DFT results

Within HSE06 on r2SCAN geometries, a Zn atom (bonded to 4 O; 3.57 Å from the defect) at interstitial H (charge -1; as H on metal; nearest metals Zn at 1.7 Å, Zn at 1.8 Å, Zn at 2.9 Å, Zn at 2.9 Å and In at 3.1 Å) in amorphous In-Ga-Zn oxide (In:Ga:Zn = 5:1:6) (remark: such values missed their lab check; a learned potential made the glass; usually not the lowest form at this charge) is found to have a ⁶⁷Zn NQCC (C_Q) of 28.0 MHz.
F_O in monoclinic ZrO2 (space group P21/c, No. 14) (O site in a shell of 3 Zr, mean radius 2.09 Å, charge states +1 and 0 with net moments of 0 μB and 1 μB respectively) was studied in HISS (remark: from an extrapolated curve; such values missed their lab check), where its Franck–Condon relaxation energy in charge state 0 after a vertical transition from charge state +1 equals 0.78 eV and its S (q = 0, from the q = +1 geometry) equals 15.
The C_N–C_B complex in h-BN (space group P63/mmc, No. 194) (at the measured lattice, charge -1, spin 1/2, about C2v symmetry, nucleus: C with 1 C at 1.40 Å and 2 B at 1.48 Å, part of the defect, 1.4 Å from the atom with the most spin) was studied in HSE06, where its isotropic HFCC for ¹³C equals -27.0 MHz, its ¹³C anisotropic hyperfine parameter b (A∥ = a + 2b) equals 1.09 MHz, its atomic spin population (Voronoi partitioning) equals 0.006 electrons, its s-projected spin magnetization within the atom's PAW sphere equals -0.004 electrons and its integrated p spin density inside the atomic PAW sphere equals -0.020 electrons.
LaLuO3 (perovskite) ((111) film, +2% epitaxial strain, P21/c structure, pseudocubic cell with a ≤ b ≤ c) was studied in r2SCAN+rVV10 (remark: this method missed its lab check; r2SCAN+rVV10 missed a lab check of how strain shifts anatase's soft mode), where its soft-mode wavenumber along a equals 130 cm-1, its soft-mode frequency along the b axis equals 130 cm-1, its soft-mode frequency ωs in the c direction equals 89 cm-1, its proportion of the ionic dielectric response along a arising from the soft phonon equals 0.17, its fraction of the b-axis ionic permittivity due to the soft mode equals 0.17 and its soft-mode fraction of the ionic dielectric constant along c equals 0.35.
aqueous-phase scission of the yttrium–oxygen bond in YF2(H2O)-OY(OH)2(H2O) (a molecular model for Y2O3) by H2O2 (whose oxygen–oxygen bond stays intact) (3 additional explicit water molecules, 1 M etchant, pathway in which the metal first binds the incoming group) was studied in ωB97M-V/C-PCM//B3LYP-D4 (remark: this method missed its lab check; the change with temperature is unreliable; the metal has fewer neighbors than in many solids, so may react far more easily than its film; the metal may hold too few waters; ωB97M-V's barriers on metals are below measured ones; forms with a further bridge, which can be much lower, were left out), where its base-10 logarithm of the per-bond Eyring rate in s⁻¹ at 80 °C and an etchant concentration of 1 mol L⁻¹ equals 4.0.
Within HSE06 on r2SCAN geometries, GaN (P63mc) with Sn on 2.78% of the N sites (1.2×10²¹ cm⁻³) (periodic array of neutral dopants, at the undoped r2SCAN lattice, no spin-orbit coupling) (remark: not checked against measurements) is found to have a shift of the lowest majority-spin VBM-derived level upon doping of -0.123 eV, a spectral wt. (lowest VB-edge sublevel, maj. spin) of 80 %, a shift due to doping of the second-lowest majority-spin level arising from the splitting of the valence band maximum (VBM) of 1.801 eV and a spectral weight of the second-lowest majority-spin level derived from the valence-band edge of 10 %.
gaseous LaCl3(PMe3)⁺ (doublet, cation of: trichloro(trimethylphosphine)lanthanum) was studied in ωB97X-D3(BJ), where its charge on the La atom from Hirshfeld population analysis (HPA) equals 0.96 e, its net charge on each Cl atom from Hirshfeld population analysis equals -0.25 e, its Hirshfeld group charge on the Me3P ligand equals 0.79 e, its net Hirshfeld spin population at the La site equals 0.04, its Hirshfeld spin on each Cl equals 0.05 and its trimethylphosphine ligand spin population (Hirshfeld analysis) equals 0.80.
Within RPBE//r2SCAN+rVV10, the reaction CH3* + H* → CH4(g) (recombinative desorption) at neighbouring atoms of two dimers in one row (Ge-CH3 and Sn-H) on otherwise H-covered Ge(001)-2×1 (2.56 nm² cell) (remark: r2SCAN+rVV10 missed its lab check on barriers) is found to have a ΔE‡ of 2.01 eV and an Eb,rev referenced to the adsorbed products of 1.77 eV.
pyridine adsorbed on α-quartz SiO2(0001) with 9.7 F per nm² (coverage 0.70 per nm², intact) was studied in r2SCAN+rVV10, where its E_def,surf equals 1.27 eV, its adsorbate contribution to the deformation energy equals 0.03 eV, its adsorbate-slab interaction energy, excluding deformation energies equals -2.08 eV and its nonlocal correlation contribution to the adsorption energy (dispersion) equals -0.30 eV.
Within RPBE ΔSCF on r2SCAN+rVV10 geometries, a C atom (in C4H13N2Si; bonded to 3 H and N; one of 4 alike) of the adsorbed product of the step SiH(NMe2)3 → SiH(NMe2)2* + NMe2* on bare (100) face of TiN (surface concentration Γ = 0.86 nm⁻²) (remark: its lab check passed, but had no case like this; the program warned about the relaxation's electronic state; the product may have lower forms; the hole is probably overscreened in this small cell; a charge-transfer final state, so the main line may lie higher) is found to have a C 1s core-level binding energy relative to EF (calibrated against one experimental peak) of 286.65 eV.
Within DD-PBE0 on HSE06 geometries, Sc on Si's site next to interstitial C in 4H-SiC (space group P63mc) (4H polytype, charge -2, spin 1/2, on the quasi-cubic site of Si, about Cs symmetry) is found to have a spin population summed over all C atoms of 0.69 electrons, a spin population summed over all Sc atoms of 0.13 electrons and a spin population summed over all Si atoms of 0.18 electrons.
Within PBE0-D3(BJ)//ωB97X-D3(BJ), the gas-phase dissociative electron attachment e⁻ + CoCp(C2Me2)(CO) → CoCp(C2Me2)⁻ + CO (C2Me2: 2-butyne) (remark: not checked against measurements) is found to have a thermochemical threshold at 0 K of 0.20 eV.
The La_Al–C_Al complex in sapphire (Al2O3) (charge -1, C1 symmetry, atom: the defect's C, with 2 O as neighbours) was studied in r2SCAN, where its ∠(O–C–O) equals 109 degrees.
the first-order saddle point on the gas-phase ligand-exchange pathway from ZnCl2 + SiH(CH3)3 to ZnHCl + SiCl(CH3)3 (singlet reaction channel) was studied in ωB97X-D3(BJ), where its imaginary frequency magnitude equals 193 cm-1, its additional inter-reactant Zn–Si bond distance equals 2.94 Å, its MBO of the extra Zn–Si bond between the two reactants equals 0.18 and its sum of Hirshfeld atomic charges Σq over the fragment from reactant 1 equals -0.07 e.
Within RPBE, a Pd monomer at a close-packed step on Rh(100) is found to have an energy change on moving from the terrace to the foot of the step of -0.241 eV.
The V_Ga–Zr_Ga complex in monoclinic Ga2O3 (Ga sites: CN = 4 to O, d_avg = 1.84 Å, and CN = 4 to O, d_avg = 1.84 Å, M = 1 μB (q = +1), 2 μB (q = 0), metastable at q = +1) was studied in HISS (remark: it has rearranged away from the named sites; one charge is never the lowest (negative U); may be a broken-symmetry spin state; the host also self-traps holes; its two charges lie on unlike sites; such values missed their lab check), where its E_abs for hole photoemission to the valence band from q = +1 (vertical) equals 2.46 eV.